First-principles data

When cyclo[C(CH2CH3)CH2CHCHCHCH] adsorbed on Mo(110) is calculated with optB88-vdW//rev-vdW-DF2 (remark: the same calculation in rev-vdW-DF2 missed its lab check), the formation energy (reference species: CH4(g), H2(g)) is 5.26 eV.
When the O-site Cl dopant in low-density a-InGaZnO4 (4.75 g/cc) (average over sites, Fermi energy at the conduction band bottom, with respect to ½Cl2 and ½O2) is calculated with HISS (remark: a learned potential made the glass; not checked against measurements), the E_f (q = +1) is 1.99 eV.
When CH adsorbed on the Si-terminated (112) surface of tetragonal MoSi2 precovered with Si at 16.9 nm⁻² (slab area 1.24 × 10⁻¹⁴ cm² per cell) is calculated with rev-vdW-DF2 (remark: this method missed its lab check on clean surfaces; the surface itself rearranges; the layer rearranges into a lower form than its reference; the layer has a lower arrangement that the search missed), the formation energy (reference species: CH4(g), H2(g)) is 0.91 eV and the adsorption energy penalty vs. the clean surface (positive = weaker binding) is 0.11 eV.
We ran RPBE//rev-vdW-DF2 on SiH2F adsorbed on C54-TiSi2(111) with Si termination (remark: the same calculation in rev-vdW-DF2 missed its lab check) and found that its formation energy relative to HF(g), SiH4(g) and H2(g) is -0.90 eV.